Simulation summary

## (100) La4Sn2Sb surface (I-42d)
DFT-r2SCAN results
adsorption energy of whole CH4 in r2SCAN: -0.19 eV

## (001) AgHg2GaSe4 surface (I-42m)
DFT-r2SCAN results
adsorption energy of whole CH4 in r2SCAN: -0.08 eV

## (100) Y5Ge4 surface (Cmce)
DFT-r2SCAN results
adsorption energy of whole CH4 in r2SCAN: -0.21 eV